formula; space group; method; result
hexagonal Nb2VFe3; P6_3/mmc; r²SCAN; "interband ε2 (3 eV) 21; interband ε2 (5 eV) 9.9"
HfWAl6; P4/mmm; r²SCAN; "interband ε2 (3 eV) 26; interband ε2 (5 eV) 13"
cubic La3TlC; Pm-3m; r²SCAN; "interband ε2 (0.5 eV) 24; interband ε2 (0.75 eV) 24; interband ε2 (1 eV) 23; interband ε2 (1.25 eV) 27; interband ε2 (1.5 eV) 20; interband ε2 (2 eV) 18"
tetragonal Pa2RhC2; I4/mmm; r²SCAN; "interband ε2 (0.5 eV) 17; interband ε2 (0.75 eV) 20; interband ε2 (1 eV) 19; interband ε2 (1.25 eV) 18; interband ε2 (1.5 eV) 17; interband ε2 (2 eV) 19"